First-principles data

Crystal & Symmetry & Case & Theory & Result & experiment \\
\hline
HfSe2 & R-3m & at 2 GPa & HSE06+D3 & cell length a 3.700 Å; unit-cell edge length c 18.49 Å; density 7.646 g cm⁻³; mean NN distance 2.646 Å; shortest bond length from Se to its first coordination sphere 2.646 Å; d$_{max}$ from Se to its first coordination shell 2.646 Å & HfSe2 (P-3m1) at ambient pressure: density = 7.46 g/cm³ \\
Pd$_4$Si & Cmmm, #65 & - & r2SCAN meta-GGA & cell length a 3.977 Å; unit-cell parameter b 9.826 Å; unit-cell edge length c 3.878 Å; density 9.945 g cm⁻³; mean NN distance 2.418 Å & Pd4Si (amorphous): density = 10.25 g/cm³ \\